Computed values

Task: estimate the DFT (r2SCAN) result for FeCo7 (space group #229).
Answer: shear modulus of elasticity 108 GPa and tensile modulus 275 GPa

Q: What does r2SCAN+rVV10 give for ScTiAs (space group P4/nmm)?
A: The shear modulus of elasticity is 70 GPa and the tensile modulus is 175 GPa.

Q: What does DFT (r2SCAN) give for MgZr4N5 (space group #12)?
A: The shear modulus of elasticity is 165 GPa and the tensile modulus is 403 GPa.

Q: What does r2SCAN+U give for Y6Cu11O24 (space group #2)?
A: The shear modulus of elasticity is 66 GPa and the tensile modulus is 174 GPa.

Task: estimate the DFT (r2SCAN) result for Ti3Ru4Si (space group #229).
Answer: shear modulus of elasticity 132 GPa and tensile modulus 336 GPa

Q: What does DFT (r2SCAN) give for NaTlO2 (space group #166)?
A: The shear modulus of elasticity is 44 GPa and the tensile modulus is 113 GPa.

Task: estimate the DFT (r2SCAN) result for TmCuTe2 (space group #156).
Answer: shear modulus of elasticity 27 GPa and tensile modulus 69 GPa

Task: estimate the r2SCAN+rVV10 result for Nb5Se2 (space group I4/mmm).
Answer: shear modulus of elasticity 29 GPa and tensile modulus 78 GPa

Q: What does DFT (r2SCAN) give for BaSeF (space group #64)?
A: The shear modulus of elasticity is 20 GPa and the tensile modulus is 52 GPa.

Task: estimate the DFT (r2SCAN) result for K2NiP2 (space group #63).
Answer: shear modulus of elasticity 16 GPa and tensile modulus 40 GPa

Q: What does DFT (r2SCAN) give for ThRu (space group Cmcm)?
A: The shear modulus of elasticity is 32 GPa and the tensile modulus is 89 GPa.

Task: estimate the DFT (r2SCAN) result for FeIr3 (space group Pm-3m).
Answer: shear modulus of elasticity 162 GPa and tensile modulus 412 GPa